TiN (100), bare, reaction MoO2Cl2 → MoO2Cl* + Cl* at a full inhibitor layer of 1,3-dimethylimidazol-2-ylidene (bound by IMe → C5H7N2* + ½ H2; 3.4 per nm²), less one molecule per cell,, 1.78 nm² periodic slab model
functional: rev-vdW-DF2//r²SCAN+rVV10
remark: not checked against measurements; its electronic state is in doubt
transition-state energy (relative to the separated reactants): -3.05 eV
activation barrier (from the adsorbed state): 1.01 eV
shift of the transition-state energy by the inhibitor (inhibited less uninhibited surface, each at its best site): 0.20 eV
reaction energy (from the separated reactants to the adsorbed products): -3.30 eV

a-SiO$_2$ (4.1 OH/nm²), reaction O-H* + Ru(EtCp)2 → O-Ru(EtCp)* + EtCpH (Ru(EtCp)2 = bis(ethylcyclopentadienyl)ruthenium) at a full inhibitor layer of (diethylamino)trimethylsilane (bound by SiMe3(NEt2) + H* → SiC3H9* + C4H11N; 2.8 per nm²), 1.45 nm² periodic slab model
functional: rev-vdW-DF2//r²SCAN+rVV10
remark: not checked against measurements; from a constrained structure, not a true saddle; one patch of a glass that a learned potential made; the slab has a lower form
transition-state energy (relative to the separated reactants): 5.01 eV
activation barrier (from the adsorbed state): 5.54 eV

amorphous Si$_2$N$_2$O functionalized with NH$_2$ at 1.7/nm², OH at 3.4/nm² and NH at 3.4/nm², reaction O-H* + MoO2Cl2 → O-MoO2Cl* + HCl at a full inhibitor layer of (dimethylamino)trimethylsilane (bound by SiMe3(NMe2) + H* → SiC3H9* + C2H7N; 2.5 per nm²), less one molecule per cell,, 1.18 nm² periodic slab model
functional: r²SCAN+rVV10
remark: not checked against measurements; its edge-sharing tetrahedra may be unusually reactive; one patch of a glass that a learned potential made; the slab has a lower form
transition-state energy (relative to the separated reactants): -0.65 eV
activation barrier (from the adsorbed state): 0.52 eV
reaction energy (from the separated reactants to the separated products): -0.36 eV

bare Mo(110), reaction C6H17N2Si* + H2O → SiMe2(NMe2)2 + OH* at a full inhibitor layer of bis(dimethylamino)dimethylsilane (bound by SiMe2(NMe2)2 → SiC6H17N2* + ½ H2; 2.0 per nm²), 1.54 nm² cell
functional: optB88-vdW//r²SCAN+rVV10
remark: r2SCAN+rVV10 missed its lab check on layers' densities and losses
transition-state energy (relative to the separated reactants): 0.30 eV

amorphous Al2O3 with 7.2 OH per nm², reaction O-H* + Mo(NtBu)2(NMe2)2 → O-Mo(NtBu)2(NMe2)* + HNMe2 (Mo(NtBu)2(NMe2)2 = bis(tert-butylimido)bis(dimethylamido)molybdenum) at a full inhibitor layer of acetylacetone (enol) (bound by Hacac + OH* → C5H7O2* + H2O; 3.6 per nm²), 1.11 nm² cell
functional: r²SCAN+rVV10
remark: not checked against measurements; a surface atom is drawn up, over an unknown barrier; an unconfirmed saddle; one patch of a glass that a learned potential made; the slab has a lower form
transition-state energy (relative to the separated reactants): 0.82 eV
shift of the transition-state energy by the inhibitor (inhibited less uninhibited surface, each at its best site): 2.00 eV

amorphous SiBCN with 8 at.% H (Si$_{28}$B$_{24}$N$_{54}$C$_8$H$_{10}$ model), reaction Si-C + HBr → Si-Br + H-C of one molecule with one Si-C bond, scission of one 1.93 Å bond chosen for its low-lying transition state, with 3 N and 1 C around the attacked silicon and 2 B and 2 Si around the leaving carbon, whose other bonds lie 95°, 112° and 129° from it
functional: r²SCAN+rVV10
remark: barely checked against measurements; the glass is a bond-switching model; this glass's gap and easiest reactions may be those of defects; probably about 0.2 eV too low, to judge by coupled cluster on molecules
transition-state energy (relative to the free gas and the empty glass): 1.04 eV
activation barrier (from the molecule's lowest state beside the bond): 1.60 eV

a-BN with sp² hybridization, reaction B-N + H2 → B-H + H-N of one molecule with one B-N bond, representative scissile bond of 1.45 Å, attacked B center 3-fold coordinated by N, departing N 3-fold by B, angled 116° and 130° from that bond
functional: r²SCAN+rVV10
remark: barely checked against measurements; the glass is a bond-switching model; probably about 0.2 eV too low, to judge by coupled cluster on molecules; the attacked bond doesn't fully break
transition-state energy (relative to the free gas and the empty glass): 1.94 eV
activation barrier (from the molecule's lowest state beside the bond): 0.67 eV

amorphous Hf2Si2O5N2, reaction Si-N + NH3 → Si-NH2 + H-N of one molecule with one Si-N bond, at one 1.78 Å bond picked for a low transition state, with the attacked Si bonded to 2 O and 2 N, and the leaving N to 1 Si and 3 Hf at angles of 98°, 112° and 136° to the bond
functional: r²SCAN+rVV10
remark: barely checked against measurements; a learned potential made the glass; probably about 0.2 eV too low, to judge by coupled cluster on molecules; the search is unsure in glasses with a metal; the highest of 2 saddles; a higher saddle may lie on the way
transition-state energy (relative to the free gas and the empty glass): -0.18 eV

organosilicate glass (SiCOH) with two methyl groups to three Si (modelled as Si27C18O45H54), reaction Si-CH3 + H2O → Si-OH + CH4 of one molecule with one Si-CH3 bond, at one 1.83 Å bond picked for a low transition state, with the attacked Si bonded to 3 O and 1 C, and the leaving C to 3 H and 1 Si at angles of 111°, 111° and 111° to the bond
functional: r²SCAN+rVV10
remark: barely checked against measurements; the glass is a bond-switching model; probably about 0.2 eV too low, to judge by coupled cluster on molecules
transition-state energy (relative to the free gas and the empty glass): 1.53 eV
activation barrier (from the molecule's lowest state beside the bond): 1.95 eV

a-GeSe$_2$, reaction Se-Se + HF → Se-F + H-Se of one molecule with one Se-Se bond, on average for 2 bonds taken as representative
functional: rev-vdW-DF2 on r²SCAN+rVV10 geometries
remark: barely checked against measurements; a learned potential made the glass; probably about 0.2 eV too low, to judge by coupled cluster on molecules; many such bonds gave no path; at some sites the attacked bond doesn't fully break; at some sites a higher saddle may lie on the way
transition-state energy (relative to the free gas and the empty glass): 1.63 eV
activation barrier (from the molecule's lowest state beside the bond): 2.00 eV

clean Cu(111) surface, reaction Hf(MeCp)2Me(OMe) → Hf(MeCp)2(OMe)* + Me* (Hf(MeCp)2Me(OMe) = methoxo(methyl)bis(methylcyclopentadienyl)hafnium) at a full inhibitor layer of acetic acid (bound by AcOH → C2H3O2* + ½ H2; 6.7 per nm²), less one molecule per cell,, 1.48 nm² periodic slab model
functional: rev-vdW-DF2//r²SCAN+rVV10
remark: not checked against measurements; an unconfirmed saddle; the inhibitors move aside, over an unknown barrier
transition-state energy (relative to the separated reactants): 1.02 eV
activation barrier (from the adsorbed state): 1.60 eV
shift of the transition-state energy by the inhibitor (inhibited less uninhibited surface, each at its best site): 1.31 eV

hydrogenated amorphous silicon-carbon alloy (a-SiC:H) with 42 at.% H (model composition Si$_{40}$C$_{44}$H$_{60}$), reaction Si-H + NH3 → Si-NH2 + H2 of one molecule with one Si-H bond, at one Si–H bond of length 1.5 Å chosen for a low saddle-point energy, with nearest neighbours 1 H and 3 C for the attacked atom and 1 Si for the leaving atom
functional: PBE0-D3(BJ) on r²SCAN+rVV10 geometries
remark: barely checked against measurements; the glass is a bond-switching model; other bonds change too; probably about 0.2 eV too low, to judge by coupled cluster on molecules
transition-state energy (relative to the free gas and the empty glass): 1.48 eV
activation barrier (from the molecule's lowest state beside the bond): 1.75 eV